## β-Si3N4, N-on-Si antisite (N(Si)), C1 geometry, q = -2
HSE06 at r2SCAN's lattice results
remark: the defect has a further local mode, which wasn't calculated
mean separation of the defect's nitrogen atom from 2 neighbouring nitrogen atoms: 1.422 Å